Computed values

Within r²SCAN on HSE06 geometries, the B_Si-B_C complex in 4H-CSi (4H polytype, charge -1, spin 1/2, on the hexagonal site of Si and the quasi-cubic site of C, about Cs symmetry, nucleus: C with 1 B at 1.70 Å and 3 Si at 1.90 to 1.91 Å, 2.92 Å from the atom with the most spin, mean of 2 alike) (remark: in a test radical the isotropic part was over 25% off the all-electron value) is found to have a ¹³C isotropic hyperfine parameter a_iso of 19.9 MHz and an axial component b of the carbon-13 hyperfine tensor (A∥ = a + 2b) of 5.64 MHz.